Simulation summary

Calculations on a Pd atom occupying a Ga lattice site (PdGa) in GaAs (gallium arsenide) (total magnetic moment 2 μB for q = -1 and 1 μB for q = -2) with HSE06 hybrid DFT (remark: the spin is unsure) yield a mass-weighted structural difference ΔQ = (Σ m<sub>i</sub> ΔR_i²)^½ between charge states -1 and -2 of 3.20 amu^½ Å and a ΔR<sub>max</sub> between charge states -1 and -2 of 0.12 Å.
Calculations on a substitutional Cd dopant (CdSi) in Si (silicon) (total magnetic moment 3 μB for q = +1 and 2 μB for q = 0) with DD-r²SCAN (remark: the spin is unsure) yield a mass-weighted structural difference ΔQ = (Σ m<sub>i</sub> ΔR_i²)^½ between charge states +1 and 0 of 1.40 amu^½ Å and a ΔR<sub>max</sub> between charge states +1 and 0 of 0.09 Å.